| Crystal | System | Theory | Bond length d_Cl–Ti to the substrate before the impulse [angstrom] | pre-recoil Bader charge QB of the Cl that receives the kick [e] | Mean Bader charge on the bonded Ti neighbors before the kick [e] |
|---|---|---|---|---|---|
| initially bare TiN(100), then modified (added Cl: 11.2 per nm²) | recoil ejection of Cl from the surface, kick along the outward normal to the Cl atom, which has 1 Cl-Ti bond to the surface and is outermost, 0.71 nm² cell at 0 K | DFT (r2SCAN) | 2.28 | -0.55 | 1.92 |